Task: estimate the PET-OMAD-S (machine-learned potential) result for LaLuY2O6 [Pm] (uniaxially strained by +1% along [100]) (remark: doubtful: it relaxed to a cell whose proportions differ from the given one's by over 8%).
Answer: average volume per atom 14.1 Å³/atom

Task: estimate the r2SCAN result for ordered Mg0.25Hg0.75Se0.25Te0.75 [R3m].
Answer: calculated minimum vertical band gap 0.310 eV

Task: estimate the HSE06 result for ordered TaZrGe0.5Si0.5 [P4mm] (same cell size and shape as Ta2V2GeSi).
Answer: calculated band gap 0.00 eV

Q: What does HSE06+D3(BJ) give for H2SO4 [C2/c] (at 6 GPa) (remark: without LO-TO splitting)?
A: The highest phonon wavenumber at q = 0 (without LO–TO splitting) is 3032 1/cm.

Task: estimate the r2SCAN result for CaSc2ZrO6 [R3] (at 5 GPa).
Answer: lattice constant a 5.437 Å, lattice constant c 14.23 Å, crystal density 4.339 g cm⁻³, average nearest-neighbor distance ⟨dNN⟩ 2.066 Å, distance from oxygen to the closest atom in its first coordination shell 2.021 Å and largest O–ligand distance in the first coordination shell 2.445 Å

Q: What does rev-vdW-DF2 give for HgSnSe [Cmme]?
A: The DOS near EF (about ±0.2 eV) is 0.119 states/eV per atom.

Task: estimate the vdW-DF result for RbPtO6I [P312] (+0.8% biaxial strain in the (11-20) plane).
Answer: average volume per atom 18.3 Å³/atom

Q: What does r2SCAN give for Ba2ZnF6 [P-3m1]?
A: The static relative permittivity is 13.2.

Task: estimate the PBEsol+DMFT result for FeRuB2 [Imm2].
Answer: calculated band gap 0.00 eV

Q: What does r2SCAN+D3(BJ) give for LiIrO2 [R-3m]?
A: The formation energy per atom is -1.21 eV/atom.

Task: estimate the r2SCAN+rVV10 result for PdPtSn2S8 [P-1].
Answer: average electron effective mass 0.58 m0

Task: estimate the rVV10 result for WPt3S8 [P-3m1].
Answer: formation energy per atom -0.47 eV/atom